According to r2SCAN meta-GGA, the C2 Mo1 U1 (001) surface (Pnma) (top layer C, then U) has an E$_{vac}$ − E$_F$ of 4.3 eV.

At the r2SCAN meta-GGA level, the Al8 Ca3 Sr1 (10$\bar{1}$1) surface (R3m) (top layer Al, then Ca, 3 Al, Ca, Al and Ca) shows an E$_{vac}$ − E$_F$ of 3.5 eV.